Calculated properties

Q: What does r2SCAN ΔSCF on r2SCAN+rVV10 geometries give for a Cl atom (bonded to Ta; Cl-Ta 2.32 Å) of intact adsorbed TaCl5 on bare, unpassivated amorphous InGaZnO₄ (surface coverage 0.86 nm⁻²) (remark: its lab check passed, but had no case like this; one small patch, and a learned potential made the glass; partly dissociated, with a bond stretched by over 18%; a bond of the surface opens)?
A: The Cl 2p3/2 XPS binding energy referred to the vacuum level of the surface before adsorption and calibrated to a single measured peak is 204.51 eV.